O_i near the m-HfO2(001)/a-SiO2 interface (interface 2, 5.2 Å into a-SiO2, charge +1: bonded to 1 O + 2 Si, charge -2: bonded to 2 Si) was studied in HISS (remark: one site in one model; shallow levels aren't counted; the defect moves or rebonds away from this site), where its q_stable at E_F = E_VBM of monoclinic HfO2 equals 1 e and its equilibrium charge state q for E_F at the monoclinic HfO2 CBM equals -2 e.